First-principles data

With HSE06, we obtain for Ti on Ga's site next to a vacancy of Ga in β-Ga2O3 (C2/m) (charge +1, spin 1/2, on the Ga site with 4 O at a mean 1.84 Å and the Ga site with 4 O at a mean 1.84 Å, about C2 symmetry, nucleus: O with 2 Ga at 1.98 to 1.99 Å, with the most spin, mean of 2 alike) (remark: the ground state is unsure; may be spin-contaminated) a ¹⁷O Fermi contact term of -44.3 MHz, a ¹⁷O anisotropic hfi parameter (A∥ − a)/2 of -136 MHz, an oxygen-17 quadrupole coupling constant (QCC) of -15.0 MHz, an EFG asymmetry parameter η of 0.29, a net unpaired spin inside the atomic Voronoi polyhedron of 0.943 electrons and a l = 0 projected spin population in the atom's PAW sphere of 0.013 electrons.

Calculations on the complex formed by a magnesium substitutional on silicon and a magnesium substitutional on silicon in 4H-silicon carbide (P6$_{3}$mc) (on the hexagonal site of Si and the quasi-cubic site of Si, net spin 2 μB at charge 0 and 3 μB at charge -1, in a metastable form at charge -1) with r²SCAN + one-dimensional multiphonon theory with HSE06 coupling (remark: the spin is unsure; may be a broken-symmetry spin state; from an extrapolated curve; near or past the s-wave limit, so it only shows fast capture; depends on where the coupling is taken; such values missed their lab check badly, and real capture can be far faster) yield a σ$_{p}$(T = 300 K) for direct multiphonon capture of a hole at a defect of charge -1 of 1.5e-13 cm².

Calculations on an N atom (in F2N; bonded to 2 F, and to N of the surface) of reacted NF3 (split into F2N (on N) and F (on Hf)) on aminated monoclinic HfO$_{2}$(001) (bridging NH$_{2}$: 3.8 nm⁻², bridging OH: 3.8 nm⁻²) (coverage 0.95 per nm²) with PBEsol ΔSCF on r²SCAN+rVV10 geometries (remark: not checked against measurements; the surface is metastable, as it has a lower form; other products may be lower; less sure, as electrons probably drifted into a level that the hole pulls down) yield a XPS chemical shift of N 1s vs. N bonded to 3 F in NF$_{3}$(g) of -4.61 eV.

Calculations on a freestanding [10$\bar{1}$0]-oriented nanowire, 0.44 nm in diameter, of intermetallic Pt$_{2}$Al$_{3}$ (P$\bar{3}$m1) (7 atoms per repeat, as Al4Pt3) with PBEsol on rescaled r²SCAN geometries (remark: this method missed its lab check on elements' work functions; partly reconstructed from the ideal cut; counted from a Fermi level inside its gap) yield a workfunction ϕ of 3.97 eV.

Calculations on the reaction Ca-O + H2 → Ca-H + H-O of one molecule with one Ca-O bond in amorphous-phase CaMgSi$_{2}$O$_{6}$ (at one 2.45 Å bond picked for a low product, with the attacked Ca bonded to 5 O, and the leaving O to 1 Si, 1 Mg and 1 Ca at angles of 98° and 137° to the bond, in the product) with r²SCAN+rVV10 (remark: a learned potential made the glass; other bonds change too) yield a net Bader charge of the calcium atom under attack of 1.62 e, a Bader effective charge of the departing O atom of -1.53 e, a net atomic charge of the molecule's attacking H from Bader analysis of -0.74 e and a Bader charge on the transferred H atom of 0.68 e.

With r²SCAN on HSE06 geometries, we obtain for the complex formed by a gallium substitutional on zinc and a nitrogen substitutional on oxygen in B4 zinc oxide (charge +1, spin 1/2, about Cs symmetry, nucleus: Ga with 3 O at 1.87 to 1.88 Å and 1 N at 1.89 Å, part of the defect, 1.89 Å from the atom with the most spin) (remark: the isotropic part lacks core polarization; in a test radical the isotropic part was over 25% off the all-electron value) an A$_{iso}$(⁶⁹Ga) of -106 MHz and a ⁶⁹Ga anisotropic hyperfine parameter b (A∥ = a + 2b) of 2.35 MHz.

With r²SCAN + T-matrix and Boltzmann transport, we obtain for Sr on Ga's site in ZnInGaO4 (R3m) (ordered model, charge -1, no free-carrier scattering, 1e20 defects/cm³, averaged over directions) (remark: this method missed its lab check on dopants that give free carriers; the defect's scattering is probably a little low; the real, disordered material conducts heat much less well; probably a little high, from the phonon mesh) a decrease in the lattice contribution to the thermal conductivity at 300 K of 24 % and a 300 K thermal resistivity rise due to defects of 13 m K/kW.

With RPBE on r²SCAN geometries, we obtain for Ca on Ti's site in TiSi2 (Fddd) (rich limits set by the pure elements or spontaneous vacancies, ignoring other compounds) (remark: not checked against measurements) a solution energy of Ca under Ti-rich conditions, relative to bulk Ca of 3.52 eV and a solution energy of Ca under Si-rich conditions, relative to bulk Ca of 1.97 eV.

With r2SCAN, we obtain for In interstitial in a-Ni$_{50}$Zr$_{50}$ (relaxed from the largest voids, mean over sites) (remark: a learned potential made the glass) a net Bader charge on In in the relaxed resting position of -0.53 e, a volume assigned to indium at rest by Bader partitioning of the charge density of 21.9 Å3, an In magnetic moment at the energy minimum of 0 μ_B and a shortest In–X distance (X = any atom), relaxed geometry of 2.58 Å.

With LDA, we obtain for monoclinic Hf$_{0.5}$Zr$_{0.5}$O$_{2}$, space group P21/c, with Y on 12.5% and Mo on 6.25% of cation sites (stress-free, one quasi-random Hf13Zr13Y4Mo2O64 cell) (remark: not checked against measurements) an energy relative to the polar orthorhombic Pca2_1 phase of -33.5 meV per formula unit.

Calculations on an ordered monolayer of the amine C8H19N (R-NH2 → RNH2*, R = octyl) on clean MgO(100) surface with rev-vdW-DF2 (remark: not checked against measurements; a small difference, which magnifies errors) yield a reaction energy ΔE$_{r}$ per molecule inserted into the monolayer (from 3.25 to 3.79 molecules/nm², negative if downhill) of -1.2 eV and a reaction energy ΔE$_{r}$ per molecule inserted into the monolayer (from 3.79 to 4.55 molecules/nm², negative if downhill) of -1.4 eV.

Calculations on o-ZrO$_{2}$ (Pca2₁, polar) ((011) film at +1% biaxial strain, uniform polarization reversal with the polar and spacer layers swapping roles) with PBEsol (remark: not checked against measurements) yield an energy barrier to polarisation reversal, ΔE$_{b}$ of 44.9 meV per formula unit and a P$_{s}$ along c (ΔP/2) of 52.0 μC cm⁻².